{"formula": "reaction CoCl2* + Si* → CoCl* + SiCl* on Si-terminated CoSi2(111) precovered with 16.1 Si per nm²", "case": "slab area 1.12 × 10⁻¹⁴ cm² per cell", "xc": "harmonic transition-state theory on optB88-vdW//rev-vdW-DF2", "remark": "the same calculation in rev-vdW-DF2 missed its lab check on clean surfaces' barriers; the barrier may be too low, as DFT didn't follow the whole path; DFT didn't follow the whole path", "log10 of the backward rate constant in site⁻¹ s⁻¹ at 300 °C and unit coverages": 10.0}
{"formula": "SiH2Cl2* → SiH2Cl* + Cl* on Si-terminated C54-TiSi2(111) with 5.9 I/nm² preadsorbed", "case": "slab area 1.36 × 10⁻¹⁴ cm² per cell", "xc": "harmonic transition-state theory on rev-vdW-DF2", "remark": "this method missed its lab check on clean surfaces' barriers; the surface itself rearranges; the layer has a lower arrangement that the search missed; counts from the reactant's rearranged layer; the saddle is mainly another motion than the bond's breaking", "log10 of the backward rate constant in site⁻¹ s⁻¹ at 300 °C and unit coverages": 1.9}
{"formula": "the reaction RhCp(CO)2* → Rh(cyclo[CCHCHCHCH])(CO)2* + H* on Si-terminated MnP-type RhSi(011) (axes b < a < c)", "xc": "harmonic transition-state theory on optB88-vdW//rev-vdW-DF2", "remark": "the same calculation in rev-vdW-DF2 missed its lab check on barriers; an adsorbate's ring lies on the surface, and has nearly left its metal", "log10 of the backward rate constant in site⁻¹ s⁻¹ at 300 °C and unit coverages": -2.5}
{"formula": "the reaction Ir(EtCp)* → Ir(cyclo[C(CH2CH2)CHCHCHCH])* + H* on Ir(100)", "xc": "harmonic transition-state theory on RPBE//rev-vdW-DF2", "remark": "an adsorbate's ring lies on the surface, and has nearly left its metal", "log10 of the backward rate constant in site⁻¹ s⁻¹ at 300 °C and unit coverages": 7.6}